Simulation summary

## supported Ni_2 cluster on hydroxylated α-Al2O3(0001) at a bridging-OH density of 15.3 nm⁻², lowest form found, unreacted with the surface
PBEsol results
remark: the same calculation in r2SCAN+rVV10 missed its lab check
binding energy per atom relative to isolated adatoms (positive = bound): 0.91 eV
E_(N−1) + E1 − EN (adsorbed clusters and isolated adatom): 1.83 eV
E_form per atom (vs. bulk metal): 3.05 eV
cluster binding energy per atom with respect to atoms in vacuum (> 0 if bound): 2.41 eV

## one W atom replacing one Si atom 0.5 Å under the Si-terminated (112) face of WSi2 in its tetragonal form
r2SCAN+rVV10 on rescaled rev-vdW-DF2 geometries results
remark: the same calculation in rev-vdW-DF2 missed its lab check on pure metals
substitutional formation energy E_form (W supplied by solid tungsten, Si removed to solid silicon): 2.21 eV
impurity segregation energy, E(this site) − E(same site type 4.4 Å deep): -0.32 eV

## amorphous Ga-Zn-O with Ga:Zn = 2:1, Ga atom (bonded to 4 O; 3.27 Å from the defect) at interstitial H (charge -1; as H on metal; nearest metals Ga at 1.6 Å, Zn at 1.8 Å, Ga at 2.9 Å, Ga at 3.2 Å and Zn at 3.2 Å)
HSE06 on r2SCAN geometries results
remark: such values missed their lab check; a learned potential made the glass; usually not the lowest form at this charge; includes a lasting rearrangement of the glass
gallium-71 quadrupolar coupling C_Q: 18.7 MHz

## W_4/β-Si3N4(0001) (bare surface), unreacted with the surface
PBEsol results
remark: the same calculation in r2SCAN+rVV10 missed its lab check; the surface is metastable, as it has a lower form; the flat form isn't level
energy of the heaped or upright form less the flat-lying form: -0.64 eV

## substitutional Ag at the Al site 2.1 Å below the Al/Ni-terminated NiAl(110) surface
rev-vdW-DF2 results
remark: this method missed its lab check on pure metals
substitutional formation energy E_form (Ag supplied by solid silver, Al removed to solid aluminum): 1.89 eV
impurity segregation energy, E(this site) − E(same site type 4.2 Å deep): 0.25 eV

## isolated V⁰–In⁰ atom pair, lowest electronic state found, classical scattering by the repulsive part of the potential, by centre-of-mass energy
scalar-relativistic ωB97M-V results
remark: not checked against measurements
diffusion cross-section Q⁽¹⁾ at E = 100 eV: 4.48 Å²
diffusion cross-section Q⁽¹⁾ at E = 300 eV: 2.68 Å²
diffusion cross-section Q⁽¹⁾ at E = 1000 eV: 1.42 Å²
diffusion cross-section Q⁽¹⁾ at E = 3000 eV: 0.738 Å²

## freestanding HfO2 membrane with (001) faces and 6 cation layers, derived from the tetragonal P42/nmc polymorph, indexed on a 3.6 × 3.6 × 5.2 Å cell, at +1.5% biaxial strain, bare
r2SCAN+rVV10 results
remark: not checked against measurements
parent-crystal energy at the film's strain, referenced to the bulk monoclinic P21/c phase at zero strain: 156.7 meV per cation

## CuAu-type MgIn, r2SCAN structure
r2SCAN+SOC results
ballistic conductance per unit area across the (001) plane: 0.840 ×10¹⁵ S/m²
ballistic conductance per unit area across the (100) plane: 0.888 ×10¹⁵ S/m²
ballistic conductance per unit area across the (110) plane: 0.974 ×10¹⁵ S/m²
ballistic conductance per unit area across the (101) plane: 0.880 ×10¹⁵ S/m²
ballistic conductance per unit area across the (111) plane: 0.965 ×10¹⁵ S/m²